amorphous oxide with a metal composition of In:Ga:Zn = 1:1:2, O atom (bonded to 2 Ga and 1 Zn; 2.85 Å from the defect) at interstitial H (charge +1; as a hydroxyl; nearest metals Ga at 2.5 Å, In at 2.6 Å, In at 2.7 Å, Ga at 2.9 Å and Zn at 3.0 Å)
functional: LAK on r2SCAN geometries
remark: such values missed their lab check; a learned potential made the glass
nuclear quadrupole coupling constant C_Q of ¹⁷O: 3.72 MHz

amorphous Ga-Zn oxide (Ga:Zn = 2:1), O atom (bonded to 1 Ga and 3 Zn; 2.80 Å from the defect) at interstitial H (charge -1; as H on metal; nearest metals Ga at 1.5 Å, Ga at 2.6 Å, Ga at 2.8 Å, Ga at 3.1 Å and Zn at 3.1 Å)
functional: LAK on r2SCAN geometries
remark: such values missed their lab check; a learned potential made the glass; usually not the lowest form at this charge; includes a lasting rearrangement of the glass
nuclear quadrupole coupling constant C_Q of ¹⁷O: 2.39 MHz

amorphous In-Zn-O with In:Zn = 1:2, O atom (bonded to 2 In and 3 Zn; 2.53 Å from the defect) at interstitial H (charge -1; as H on metal; nearest metals Zn at 1.6 Å, In at 1.9 Å, Zn at 2.1 Å, Zn at 2.6 Å and Zn at 3.2 Å)
functional: r2SCAN
remark: such values missed their lab check; a learned potential made the glass; usually not the lowest form at this charge
nuclear quadrupole coupling constant C_Q of ¹⁷O: 1.17 MHz
electric field gradient asymmetry parameter: 0.59

amorphous In-Ga-Zn oxide (In:Ga:Zn = 3:1:1), O atom (bonded to 4 In; 2.47 Å from the defect) at an O vacancy holding one H (charge -1; as H on metal; the missing O was bonded to 3 In and 1 Ga; nearest metals Ga at 1.6 Å, In at 1.8 Å, In at 2.3 Å, In at 2.7 Å and In at 3.4 Å)
functional: LAK on r2SCAN geometries
remark: such values missed their lab check; a learned potential made the glass; metals trap two of the electrons, and in HSE06 such forms are almost never as stable as charge +1
nuclear quadrupole coupling constant C_Q of ¹⁷O: 2.57 MHz

amorphous In-Ga-O with In:Ga = 3:1, O atom (bonded to 2 In and 2 Ga at 1.85 to 2.44 Å), melt-quench model no. 8, without defects
functional: LAK on r2SCAN geometries
remark: such values missed their lab check; a learned potential made the glass
nuclear quadrupole coupling constant C_Q of ¹⁷O: 2.72 MHz

amorphous Ga-Zn-O with Ga:Zn = 1:2, O atom (bonded to 1 Ga and 2 Zn; 2.02 Å from the defect) at interstitial H (charge -1; as a hydroxyl; nearest metals Zn at 2.4 Å, Zn at 2.5 Å, Ga at 2.6 Å, Zn at 2.7 Å and Ga at 3.2 Å)
functional: HSE06 on r2SCAN geometries
remark: such values missed their lab check; a learned potential made the glass; the structure isn't a minimum in HSE06; metals trap two of the electrons, and in HSE06 such forms are almost never as stable as charge +1; includes a lasting rearrangement of the glass
nuclear quadrupole coupling constant C_Q of ¹⁷O: -4.35 MHz

amorphous In-Zn-O with In:Zn = 1:3, O atom (bonded to 2 In and 2 Zn; 3.14 Å from the defect) at an O vacancy holding one H (charge +1; as H on metal; the missing O was bonded to 2 In and 2 Zn; nearest metals Zn at 1.9 Å, Zn at 2.2 Å, In at 2.4 Å, In at 2.4 Å and Zn at 3.1 Å)
functional: LAK on r2SCAN geometries
remark: such values missed their lab check; a learned potential made the glass
nuclear quadrupole coupling constant C_Q of ¹⁷O: 3.58 MHz

amorphous In-Zn-O with In:Zn = 2:1, O atom (bonded to 3 In; to 3 In and 1 Zn without the defect; 2.77 Å from the defect) at an O vacancy holding one H (charge +1; as H on metal; the missing O was bonded to 3 In; nearest metals In at 2.0 Å, In at 2.3 Å, In at 2.4 Å, In at 3.1 Å and In at 3.2 Å)
functional: r2SCAN
remark: such values missed their lab check; a learned potential made the glass; the structure isn't a minimum in HSE06
nuclear quadrupole coupling constant C_Q of ¹⁷O: 4.57 MHz
electric field gradient asymmetry parameter: 0.62